Compound; Space group; Case; Functional; Remark; Result
the gas-phase dissociation CoFCl(tmeda) → CoF(tmeda) + Cl; -; tmeda: tetramethylethylenediamine; r2SCAN-D4//ωB97X-D3(BJ); not checked against measurements; bond dissociation energy at 0 K 4.43 eV
Zr(CH3)2* → Zr(CH3)* + CH3* on D0₂₃ ZrAl3(110) (Al-terminated); -; -; rev-vdW-DF2; the saddle has no imaginary mode on a rigid slab; "TS Zr···C distance (bond cleavage) 4.20 Å; Bader charge on the adsorbate in the transition state (net) -0.11 e; ΔE_ZPE‡ for the forward reaction -0.04 eV"
dried amorphous SiO2 surface with strained, exposed Si and a free OH density of 1.4 nm⁻²; -; "Cl atom (bonded to Ta; one of 5 alike) of intact adsorbed TaCl5, surface coverage 0.69 nm⁻²"; r2SCAN ΔSCF on r2SCAN+rVV10 geometries; "not checked against measurements; one small patch, and a learned potential made the glass; the surface is metastable, as it has a lower form; at best metastable, as a reacted form is lower; a bond of the surface opens"; "Cl 2p3/2 CLS relative to gas-phase TaCl5 (Cl bonded to Ta, averaged over 5 atoms) -2.82 eV; initial-state contribution to the Cl 2p3/2 XPS shift relative to Cl bonded to Ta in the isolated TaCl5 molecule, averaged over 5 such atoms -2.09 eV; core-hole screening (final-state) term of the Cl 2p3/2 shift relative to Cl bonded to Ta in gaseous TaCl5, a 5-atom average -0.73 eV"
aluminum arsenide AlAs; -; nearest-neighbor V(As)–Be(Al) pair, lowest-energy configuration for each charge state; HSE06 hybrid DFT; not checked against measurements; "ΔE^f (q = -1, EF = Ev, hydrostatic, ΔV/V0 = -1.5%) -194 meV; ΔE^f (q = -1, EF = Ev, hydrostatic, ΔV/V0 = +1.5%) 173 meV; change in defect formation energy at +2% biaxial strain in the (001) plane, most favorable orientation, charge state -1, Fermi level at the VBM 7 meV; strain-induced shift in formation energy for the lowest-energy defect orientation, uniaxial stress along [110], +1% strain, q = -1, EF = E_VBM -17 meV"
gallium nitride GaN; -; nearest-neighbor Fe(Ga)–Cd(Ga) pair, charge 0, spin 2, about C1 symmetry, nucleus: Ga with 4 N at 1.93 to 1.99 Å, 3.17 Å from the atom with the most spin; PBEsol on HSE06 geometries; the isotropic part lacks core polarization; "isotropic hyperfine parameter a(⁶⁹Ga) 10.4 MHz; ⁶⁹Ga anisotropic hyperfine parameter b (A∥ = a + 2b) 0.77 MHz"
hydroxylated α-Al2O3(0001), with 15.3 bridging OH per nm²; -; "C atom (bonded to 3 H and Al; C-Al 2.03 Å) of intact adsorbed Al2Me6, coverage 0.73 per nm²"; r2SCAN+rVV10; partly dissociated, with a bond stretched by over 18%; "d_min(C–H) 1.09 Å; longest C-H bond distance 1.10 Å; height relative to the topmost heavy atom of the surface before adsorption 2.8 Å"
oxygen-vacancy–nitrogen complex near the interface of an amorphous ZrO2 film on amorphous SiO2; -; 0.3 Å into the a-ZrO2 from interface 1; HSE06 hybrid DFT; "one site in one model; shallow levels aren't counted; the passivant doesn't stay bonded at the defect; the defect moves or rebonds away from this site; includes a wider rearrangement of the stack; a more oxidized form may be more stable; a charge that is stable in HSE06 wasn't tried in r2SCAN"; "lowest-formation-energy charge state with the Fermi level at the valence band edge of amorphous ZrO2 5 e; charge state of lowest formation energy at the conduction band minimum of amorphous ZrO2 -1 e"
freestanding (111)-oriented ZrO2 thin film 6 cation layers thick, cut from the ferroelectric orthorhombic Pca2_1 phase; -; polar axis c, with 1 × (OH⁻ added on the positive face and H⁺ added on the negative face), doped with 2 N for O and 1 O vacancy per 46 Å² cell, dopants in the outermost cation layer at the polarization's positive face; LDA on r2SCAN+rVV10 geometries; "not checked against measurements; includes a lasting rearrangement of the host"; N solution energy E_sol (NH3 as source, H2O as by-product) 2.100 eV per N
dissociation of aqueous [Ti(C6H5O2)(OH)(H2O)4]²⁺ into [Ti(C6H4O2)(OH)(H2O)4]⁺ and H⁺; -; ligand, in any protonation state: catecholate; ωB97M-V/SMD//B3LYP-D4 with 12 explicit outer waters; "this method missed its lab check; the method's mean absolute error on like measurements is 1.6 log units"; "ionisation constant pKa at 25 °C 0.5; standard Gibbs free energy change for the reaction at 25 °C 2.7 kJ mol⁻¹"
4H-SiC; P63mc; B on C's site next to Ge on Si's site, 4H polytype, charge +1, spin 1, on the hexagonal site of Si and the quasi-cubic site of C, about C1 symmetry, nucleus: Si with 3 C at 1.87 to 1.88 Å and 1 B at 2.00 Å, 2.0 Å from the atom with the most spin; HSE06 hybrid DFT; "the ground state is unsure; the isotropic part lacks core polarization"; "²⁹Si isotropic hyperfine coupling constant 4.64 MHz; b(²⁹Si) (A∥ = a + 2b) -8.93 MHz"
RuO4 adsorbed on Ru(10-15) precovered with 14.8 H per nm²; -; 1.35 nm² cell; rev-vdW-DF2; "this method missed its lab check on clean surfaces; the layer rearranges into a higher form than its reference, and a lower one may exist; it may split as it lands; the layer has a lower arrangement that the search missed"; shift in adsorption energy vs. the clean surface (positive if weaker) 2.01 eV
amorphous In-Zn mixed oxide with a molar In-to-Zn ratio of 1:5; -; "O atom (neighbours Zn at 1.94 Å (which has 4 O), Zn at 2.02 Å (4 O), In at 2.11 Å (5 O), In at 2.31 Å (5 O); 2.4 Å from the defect) at an O vacancy (charge +2; the missing O was bonded to 2 In and 2 Zn; nearest metals Zn at 2.3 Å, Zn at 2.4 Å, In at 2.4 Å, In at 2.7 Å and Zn at 2.9 Å)"; r2SCAN meta-GGA; "not checked against measurements; a learned potential made the glass; without the cell's charged background, about 0.2 eV higher per unit of positive charge; with the core hole its sign may differ"; "initial-state chemical shift of the O 1s binding energy from its mean in the defect-free film 0.57 eV; initial-state contribution to the O 1s binding energy shift, referenced to the same atom with no defect present 0.78 eV"
bare GaP(110); -; etch step CF3I(g) → CF2 (on 1 Ga) + F (on 1 Ga) + I (on 1 P) (CF3I breaking its C-I bond), 1.25 nm² cell; r2SCAN+rVV10; not checked against measurements; "binding energy of the reactant on the surface before reaction (negative if bound) -0.64 eV; reaction energy from the separated reactants to the product -0.53 eV"
isolated Bi adatom at the B-type step (triangular microfacet) on Pt(111); -; -; transition-state theory on RPBE with PBEsol's prefactor; "the same calculation in r2SCAN+rVV10 missed its lab check on barriers; the program warned about an electronic state"; "single-path hop rate of a step-attached adatom along the step foot at 25 °C 5000 s⁻¹; single-path hop rate of a step-attached adatom along the step foot at 100 °C 240000 s⁻¹; single-path hop rate of a step-attached adatom along the step foot at 250 °C 1.9e+07 s⁻¹; single-path hop rate of a step-attached adatom along the step foot at 400 °C 2.2e+08 s⁻¹"
atomic S on the Si-terminated hexagonal MoSi2(10-11) surface; -; S areal density 1.4 nm⁻², minimum-energy site; rev-vdW-DF2; this method missed its lab check on pure metals; S adsorption energy E_ads referenced to gas-phase H2S minus H2 (negative values are exothermic) -1.62 eV
CHCHCCH adsorbed on the Rh (100) facet; -; -; rev-vdW-DF2; this method missed its lab check; E_form using CH4 gas and H2 gas as references 3.16 eV